Task: estimate the rev-vdW-DF2 result for the band of the C-C stretch of CH3 bonded to C (mixed with the N-C stretch of CH3 bonded to N; the higher in wavenumber of 2 such; 2 modes per cell) at the reacting site before the step O-H* + (O)2Hf(NEtMe)2* → (O)3Hf(NEtMe)* + HNEtMe (earlier: Hf(NEtMe)4 binds at O-H and loses NEtMe as HNEtMe, then the grafted group loses NEtMe as HNEtMe to another O-H) on amorphous SiO2 with a surface OH density of 4.1 nm⁻² (1.5 nm² cell) (remark: one small patch, and a learned potential made the glass).
Answer: mean length of the stretching bonds 1.525 Å